DFT results

With HSE06+D3, we obtain for TiSn3SSe7 [P3m1] (+1.5% biaxial strain parallel to (0001)) a computed E_g^dir of 1.052 eV, an energy relative to the unstrained structure of 5.013 meV atom⁻¹ and a mean biaxial stress (tension positive) of 1.959 GPa. With r2SCAN+D3(BJ), we obtain for ZrW2Se8 [P-3m1] a computed E_g^dir of 0.598 eV. Calculations on Pb2CdZnSe4 [Pm] with DFT-r2SCAN yield a computed E_g^dir of 2.023 eV. With HISS+SOC, we obtain for C4H5IN2O [P-1] (-4.5% biaxial strain parallel to (010)) a computed E_g^dir of 5.338 eV. Calculations on Bi2Te3 [Fdd2] (+1% biaxial strain in the (100) plane) with DFT-HSE06 yield a computed E_g^dir of 0.842 eV. In the lab, unstrained Bi2Te3 (R-3m) shows a smallest direct gap of 0.18 eV. With CAM-B3LYP, we obtain for CuAg3Mo2Te8 [F222] a computed E_g^dir of 2.868 eV. With DFT-PBEsol, we obtain for Ge2SeTe [Cm] (-1.5% biaxial strain in the (001) plane) a computed E_g^dir of 0.369 eV. Calculations on Cd3Zn3SSe5 [P3m1] with evGW@r2SCAN yield a computed E_g^dir of 2.023 eV.